{"formula": "RbSeO₂F", "sg": "Cc, #9", "xc": "DFT-r2SCAN", "volumetric mass density [g cm⁻³]": 3.87, "energy relative to competing phases [meV atom⁻¹]": 5, "cohesive energy [eV atom⁻¹]": 3.62}